Simulation summary

Hg<sub>4</sub>Sr<sub>3</sub>ZnO<sub>8</sub> (R-3m)
functional: PBEsol
mean electron mass: 0.56 electron masses